Calculated properties

formula  symmetry  system  method  result
cubic SrBa  Pm$\bar{3}$m  -  PBEsol  DOS near E$_F$ (about ±0.2 eV) 1.364 states/eV per atom; average v$_F$ 2.731 10⁵ m/s; polarization-averaged intraband plasma energy 2.513 eV; direction-averaged ρλ 30.21 10⁻¹⁶ Ω m²
tetragonal TiNb$_2$Mn$_3$  P4/mmm  +1% uniaxial strain along [100]  PBEsol  DOS near E$_F$ (about ±0.2 eV) 0.721 states/eV per atom; spin polarization P close to the Fermi level -12.12 %; maximum site-projected spin moment 0.156 μB; total energy per atom referenced to zero strain 1.468 meV/atom; uniaxial tensile stress (negative in compression) 3.483 GPa